Crystal	Functional	Remark	Barrier height from the adsorbed reactant to the transition state [eV]	Transition-state energy referenced to the vapour-phase reactant [eV]
the reaction Ir(CH2CHCHCH2)(Cp)* → Ir(CH2CHCHCH)(Cp)* + H* on Ir(100)	rev-vdW-DF2	this method missed its lab check	1.39	-0.11